compound & case & theory & remark & result \\
\hline
dimerized Si$_{0.5}$Ge$_{0.5}$(100)-(2×1) with all dimer atoms singly capped by hydrogen & etch step (*Ge)(*GeH)(*Si)SiH + HF(g) → (*GeH)(*Si)SiHF + *GeH (HF breaking the Si-Ge back bond), silicon atom with starting bonds of 1.49 Å to hydrogen, 2.36 Å to silicon and 2.40 and 2.45 Å to germanium, losing the 2.40 Å bond, 1.22 nm² simulation cell & r2SCAN+rVV10 & not checked against measurements; one random arrangement of the alloy & energy of adsorption before reaction (negative = favourable) -0.23 eV; reaction energy from separated reactants to product -0.37 eV \\
β-Si$_{3}$N$_{4}$(10-10) surface with 4.5 NH$_{2}$ groups and 4.5 NH groups per nm² & etch step (*N)3Si(NH2) + H2O(g) → (*N)2Si(NH2)(OH) + *NH (H2O breaking the Si-N back bond), A$_{cell}$ = 1.32 nm² & RPBE//r2SCAN+rVV10 & not checked against measurements & energy of adsorption before reaction (negative = favourable) -0.21 eV; energy of reaction from isolated reactants to product at the most favorable site sampled -0.08 eV \\
amorphous InGaZnO$_{4}$ with an unpassivated surface & etch step *In + *OH + HBr(g) → *In-Br + H2O(g) (HBr turning OH into H2O, with its Br going to In; once the site has reacted with 1 HBr), 1.16 nm² slab cell & r2SCAN+rVV10 & not checked against measurements; one patch of a glass that a learned potential made; the reference surface relaxed to a lower form & adsorption energy of the reactant in the initial state, negative when bound -0.72 eV \\
(0001) LaF$_{3}$ & ligand transfer F* + Hacac → acac* + HF, which hands acac to a top La atom (originally bonded to 9 F), 1.33 nm² slab cell & HSE06-D3(BJ)//r2SCAN+rVV10 & not checked against measurements & adsorption energy of the reactant in the initial state, negative when bound -1.28 eV; overall reaction energy for the lowest-energy surface structure found, separated reactants to separated products -0.16 eV \\
bare hexagonal La2O3(0001) & reaction SiMe3(NMe2) → SiMe3* + NMe2* (dissociative adsorption), in-plane supercell area 1.20 nm² & ωB97M-V//r2SCAN+rVV10 & not checked against measurements & ΔE$_{ads}$ before reaction (negative if bound) -1.00 eV; reaction energy relative to the separated reactants -1.14 eV; reaction energy for the lowest-energy site found, from separated reactants to product -1.19 eV \\
H-covered (0001) surface of 4H-SiC & reaction AlCH3(g) + H* → AlH(CH3)* (insertion in a surface bond) at a surface Si atom, in-plane supercell area 0.98 nm² & rev-vdW-DF2//r2SCAN+rVV10 & not checked against measurements & ΔE$_{ads}$ before reaction (negative if bound) -0.23 eV; reaction energy relative to the separated reactants -1.21 eV \\
α-cristobalite SiO2(101) with 4.9 single silanols per nm² & reaction B-O-H* + HfCl4 → B-O-HfCl3* + HCl (next cycle's ligand exchange; following O-H* + BCl3 → O-BCl2* + HCl and then O-BCl2* + H2O → O-BCl(OH)* + HCl and then O-BCl(OH)* + H2O → O-B(OH)2* + HCl; the grafted B is bonded to one O of the surface), 1.63 nm² cell & HSE06-D3(BJ)//r2SCAN+rVV10 & not checked against measurements & ΔE$_{ads}$ before reaction (negative if bound) -1.12 eV; net reaction energy including product desorption, from separated reactants to separated products -0.16 eV; ΔE$_{rxn}$ from the separated reactants to the separated products, at the most favourable site found -0.37 eV; pre-desorption reaction energy, from separated reactants to adsorbed products -0.67 eV; desorption energy of the gaseous product 0.50 eV \\
bare α-Al2O3(0001) & etch step CH2F2(g) → CH2F (on 1 O) + F (on 1 Al) (CH2F2 breaking its C-F bond), 1.37 nm² cell & RPBE//r2SCAN+rVV10 & not checked against measurements & energy of adsorption before reaction (negative = favourable) -0.31 eV; reaction energy from separated reactants to product -1.23 eV \\
Si(100)-(2×1) passivated with one H per dimer atom (two per dimer) & etch step (*Si)2(*SiH)SiF + H2O(g) → (*Si)2SiF(OH) + *SiH2 (H2O breaking the Si-Si dimer bond), 1.18 nm² slab cell & ωB97M-V//r2SCAN+rVV10 with a CCSD(T) cluster correction & not checked against measurements & adsorption energy of the reactant in the initial state, negative when bound -0.28 eV; reaction energy from the separated reactants to the product -1.17 eV \\
bare Si(001)-2×1 surface with one Sb atom occupying the closest equivalent top-layer position that has no bond to the site & reaction SiH2Cl2(g) → SiHCl2* + H* (dissociative adsorption) at the two atoms of one dimer (bare Si and bare Si), in-plane supercell area 2.36 nm² & RPBE//r2SCAN+rVV10 & not checked against measurements & ΔE$_{ads}$ before reaction (negative if bound) 0.12 eV; reaction energy relative to the separated reactants -1.70 eV; reaction energy for the lowest-energy site found, from separated reactants to product -1.66 eV \\
anatase TiO$_{2}$(001) surface hydroxylated with 4.7 singly coordinated (terminal) OH per nm² & reaction (O)2TiCl2* + H2O → (O)2TiCl(OH)* + HCl (co-reactant's ligand exchange; following O-H* + TiCl4 → O-TiCl3* + HCl and then O-H* + O-TiCl3* → (O)2TiCl2* + HCl; the grafted Ti is bonded to two O of the surface), in-plane supercell area 1.28 nm² & rev-vdW-DF2//r2SCAN+rVV10 & not checked against measurements & ΔE$_{ads}$ before reaction (negative if bound) -0.65 eV; net reaction energy including product desorption, from separated reactants to separated products 0.19 eV; pre-desorption reaction energy, from separated reactants to adsorbed products -0.20 eV; desorption energy of the gaseous product 0.39 eV \\
In$_{0.5}$Ga$_{0.5}$P(001)-(2×2), H-covered & reaction Al(CH3)3(g) + H* → Al(CH3)2* + CH4(g) (exchange with a surface group; the molecule's C atom bonds to the surface group's H atom, and the rest of the molecule stays on the surface) at a surface P atom, each dimer carrying one hydrogen atom, supercell area 1.28 nm² & rev-vdW-DF2//r2SCAN+rVV10 & not checked against measurements; one random arrangement of the alloy & ΔE$_{ads}$ before reaction (negative if bound) -1.02 eV; net reaction energy including product desorption, from separated reactants to separated products -0.92 eV; pre-desorption reaction energy, from separated reactants to adsorbed products -1.11 eV; desorption energy of the gaseous product 0.19 eV \\